Calculated properties

trigonal TaZr3Ti2N6 (P-3m1) by PET-OMat-S (machine-learned potential) -> isotropic shear modulus μ (Hill approximation) 127.7 GPa, E_VRH 329.2 GPa, elastic stiffness c11 411.2 GPa, elastic stiffness c12 160.6 GPa, elastic stiffness c13 200.5 GPa, elastic stiffness c33 394.7 GPa
trigonal Li2RhO2F (P-3m1) by GGA-PBEsol -> isotropic shear modulus μ (Hill approximation) 46.85 GPa, E_VRH 122.3 GPa, elastic stiffness c11 203.3 GPa, elastic stiffness c12 90.60 GPa, elastic stiffness c13 57.27 GPa
orthorhombic VCu2 (Immm) by PET-OMat-S (machine-learned potential) -> isotropic shear modulus μ (Hill approximation) 55.85 GPa, E_VRH 150.1 GPa, Poisson's ratio (Hill) 0.344, polycrystalline longitudinal sound velocity 5.402 km/s, transverse acoustic velocity v_T in polycrystalline form 2.634 km/s, Debye temperature from elastic constants 382.2 K
tetragonal Nb2Zn (I4/mmm) by PET-OMat-S (machine-learned potential) -> isotropic shear modulus μ (Hill approximation) 54.62 GPa, E_VRH 145.5 GPa, elastic stiffness c11 196.1 GPa, elastic stiffness c12 145.1 GPa, elastic stiffness c13 100.8 GPa, elastic stiffness c33 218.0 GPa
hexagonal LaScIn4 (P6/mmm) by SevenNet-0 (machine-learned potential) -> isotropic shear modulus μ (Hill approximation) 8.66 GPa, E_VRH 24.54 GPa, elastic stiffness c11 70.34 GPa, elastic stiffness c12 59.31 GPa, elastic stiffness c13 40.42 GPa, elastic stiffness c33 49.12 GPa
rhombohedral TlPbBr3 (R3c) by SevenNet-l3i5 (machine-learned potential) -> isotropic shear modulus μ (Hill approximation) 4.79 GPa, E_VRH 13.18 GPa, elastic stiffness c11 25.14 GPa, elastic stiffness c12 16.43 GPa, elastic stiffness c13 15.32 GPa, elastic stiffness c33 19.26 GPa
cubic La6GaFeO2 (Fm-3m) by SevenNet-l3i5 (machine-learned potential) (remark: not the ground state) -> isotropic shear modulus μ (Hill approximation) 16.91 GPa, E_VRH 46.20 GPa, highest Γ-point phonon frequency of the simulation cell 302.5 cm-1, Poisson's ratio (Hill) 0.366, polycrystalline longitudinal sound velocity 3.545 km/s, transverse acoustic velocity v_T in polycrystalline form 1.627 km/s
tetragonal InGa2AlP4 (I-4) by PET-OMAD-S (machine-learned potential) -> isotropic shear modulus μ (Hill approximation) 38.36 GPa, E_VRH 98.49 GPa, elastic stiffness c11 110.0 GPa, elastic stiffness c12 59.51 GPa, elastic stiffness c13 58.77 GPa, elastic stiffness c33 109.2 GPa